First-principles data

Within TASK on r2SCAN+rVV10 geometries, 2H-MoTe₂ (P63/mmc) substitutionally doped with antimony to 5.4×10²⁰ cm⁻³ (2.08% of the tellurium sites) (layered bulk crystal, periodic neutral dopants, pristine r2SCAN+rVV10 cell, no SOC) (remark: the same calculation in HSE06 missed its lab check; the sampled k-points may miss some valleys) is found to have an absorption-edge blueshift for the pristine host with as many holes and a uniform compensating background of 0.103 eV, an optical effective mass of the undoped host with the same number of holes in a jellium background of 1.13 m_e and an unscreened plasma energy of the undoped host at the same hole concentration with a jellium background of 0.812 eV.
Ni substituting for Si at the coincidence NiSi₂–α-quartz interface (Si-terminated NiSi₂(111), O-terminated SiO₂(0001)) (0.88 nm² per antisite atom, 7:4 surface unit cells, rotation angle 19.1°, misfit strains of 2.4% and 2.4% taken up by SiO₂) was studied in GGA-PBEsol (remark: not checked against measurements; an idealized interface, with no sites tried inside the SiO2; the partner has distorted), where its segregation energy at the most stable site, relative to a substitutional site in bulk NiSi₂ (negative = favorable segregation) equals 0.62 eV.
Within HISS, a Bi substitutional neighboring a C substitutional in silicon (total magnetic moment 1 μB for q = 0 and 0 μB for q = -1) (remark: from an extrapolated curve; such barriers missed their lab check, and real ones can be far lower) is found to have a classical hole trapping barrier from configuration-coordinate potential energy curves, defect charge -1 before capture of 2.12 eV.
Within r2SCAN molecular dynamics, the recoil ejection of Si from the surface of (101) surface of α-cristobalite (SiO₂) with 4.9 Cl nm⁻² (kick along the outward normal to the Si atom, which has 4 Si-O bonds to the surface and lies 3.37 Å below the highest atom, 1.63 nm² cell at 0 K, one trajectory after a recoil of 28.59 eV, the departing fragment being the kicked atoms with any ligands that hung on them, less any that have broken away) is found to have a μ of the departing fragment within its integration spheres at 3.95 fs of 0.00 Bohr magnetons, a μ of the departing fragment within its integration spheres at 8.39 fs of 0.15 Bohr magnetons, a μ of the departing fragment within its integration spheres at 13.17 fs of 0.33 Bohr magnetons, a μ of the departing fragment within its integration spheres at 17.52 fs of 0.28 Bohr magnetons, a μ of the departing fragment within its integration spheres at 23.6 fs of 0.17 Bohr magnetons and a μ of the departing fragment within its integration spheres at 31.13 fs of 0.08 Bohr magnetons.
Within r2SCAN meta-GGA, extra O atom at an interstitial site near the amorphous HfO₂/amorphous InGa₃Zn₂O₈ interface (on the amorphous InGa₃Zn₂O₈ side of interface 1 at 1.1 Å, 1 Hf + 1 O neighbours in the +2 state and 1 Ga + 1 Hf + 1 In in the -2 state) (remark: one site in one model; the glass itself may hold the carrier; includes a wider rearrangement of the stack; not converged with the cell's size; the same calculation in HSE06 missed its lab check) is found to have a trap energy ET − EV for the 0/-2 transition, with respect to the a-InGa₃Zn₂O₈ valence band of 0.79 eV.
cubic barium fluoride in Fm3̄m (fluorite phase, (111)[112̄] shear deformation with the remaining strain components free to relax) was studied in r2SCAN meta-GGA, where its frequency of the softest non-translational phonon mode in a small supercell under 21% shear strain (negative values denote imaginary modes) equals 1.72 THz and its frequency of the softest non-translational phonon mode in a small supercell under 24.5% shear strain (negative values denote imaginary modes) equals 1.63 THz.
Within r2SCAN meta-GGA, an In atom (bonded to 5 O at 2.04 to 2.44 Å) in amorphous In-Ga-O with In:Ga = 3:1 (non-defective cell, melt-quench realization 8) (remark: such values missed their lab check, which had only other elements; a learned potential made the glass) is found to have a nuclear quadrupole interaction constant C_Q(¹¹⁵In) of 222 MHz and a ηQ of 0.24.
The Au interstitial in ordered Hf₀.₅Zr₀.₅O₂ in P1̄ (chemically ordered alloy) was studied in r2SCAN with HSE06 band edges (remark: a lower state may be missing; the carriers may be the host's own; an unsure finite-size correction), where its E_ZPL (electron capture, initial charge +3) equals 3.24 eV, its reorganization energy for electron capture by the q = +3 defect equals 1.22 eV, its mean phonon energy Eph for capture of an electron by the +3 charge state equals 73 meV, its lower bound to the Huang-Rhys S factor for electron capture at a centre in charge state +3 equals 16.7, its classical barrier for nonradiative electron capture in the +3 charge state equals 0.83 eV and its emission FWHM at 300 K for electron capture in charge state +3 equals 0.75 eV.
Within r2SCAN meta-GGA, a Co atom occupying a Hf lattice site in cubic hafnium carbide in Fm3̄m is found to have a q_Bader(Co) of 0.80 e, a local magnetic moment on Co of 0 Bohr magnetons, a relaxation volume ΔV_rel of -6.3 Å3 and a minimum Co-C distance of 2.28 angstrom.
Within LAK with a full core hole on r2SCAN geometries, the O atom (of those within 4 Å) whose 1s level changes most at an O vacancy (charge +2) in amorphous In-Ga-O with In:Ga = 2:1 (remark: such values missed their lab check; a learned potential made the glass; some sites aren't minima in HSE06; some sites include a lasting rearrangement of the glass) is found to have a 1σ scatter in the centre of gravity of the oxygen K-edge absorption among 35 sites of 0.27 eV, a centroid of the O K-edge X-ray absorption spectrum from 528 to 548 eV, broadened by 1 eV, aligned to the experimental peak of ZnO and averaged over the 11 O sites coordinated by 2 In and 1 Ga of 538.45 eV, a centroid of the O K-edge X-ray absorption spectrum from 528 to 548 eV, broadened by 1 eV, aligned to the experimental peak of ZnO and averaged over the 7 O sites coordinated by 2 In and 2 Ga of 538.67 eV, an E_centroid (O K-edge XAS, 528–548 eV, 1 eV broadening, calibrated to expt. ZnO peak, avg. of the 5 sites bonded to 3 In) of 538.25 eV, a centroid of the O K-edge X-ray absorption spectrum from 528 to 548 eV, broadened by 1 eV, aligned to the experimental peak of ZnO and averaged over the 6 O sites coordinated by 3 In and 1 Ga of 538.29 eV and a centroid of the O K-edge X-ray absorption spectrum from 528 to 548 eV, broadened by 1 eV, aligned to the experimental peak of ZnO and averaged over the 4 O sites coordinated by 1 In and 2 Ga of 538.77 eV.
Within LAK on r2SCAN geometries, an O atom (bonded to 2 Ga and 1 Zn; 3.54 Å from the defect) at interstitial H (charge -1; as a hydroxyl; nearest metals Zn at 2.5 Å, Zn at 2.6 Å, Ga at 2.7 Å, Zn at 2.7 Å and Ga at 2.7 Å) in amorphous Ga-Zn-O with Ga:Zn = 1:2 (remark: such values missed their lab check; a learned potential made the glass; metals trap two of the electrons, and in HSE06 such forms are almost never as stable as charge +1; includes a lasting rearrangement of the glass) is found to have a ¹⁷O NMR quadrupolar coupling parameter C_Q of 4.62 MHz.
the breaking of the Ga-O bond in a cluster model of Ga₂O₃, Ga(OH)F(H₂O)-OGa(OH)₂(H₂O), by HF with H₃O⁺ participation in the aqueous phase (3 additional explicit water molecules, 1 M preassociated etchant, incoming ligand binds to the metal first) was studied in LC-ωPBE-D3(BJ)/SMD//B3LYP-D4 (remark: this method missed its lab check; the change with temperature is unreliable; the metal has fewer neighbors than in many solids, so may react far more easily than its film; the metal may hold too few waters; ωB97M-V's barriers on metals are below measured ones; forms with a further bridge, which can be much lower, were left out), where its log10 of the reaction rate per bond in 1/s from the Eyring equation at 80 °C with the preassociated etchant complex at 1 M equals 8.1.